First-principles data

## RuGe (P6$_3$/mmc), started as NiAs type
PBE results
electronic DOS in a window of about ±0.2 eV centered on the Fermi energy: 0.613 states/eV per atom
energy relative to the P213 phase: 150.8 meV per atom